Cu3 Mg1 Zn2, (10-10)-oriented slab, thickness of about 11 Å, with substitution of the outermost Cu by Ag by vdW-DF2 => work function 4.2 eV
Al1 In2 Sb3(1 0 0) (Pmmn), 10.0 Å thin film by DFT (PBEsol) => work function 4.2 eV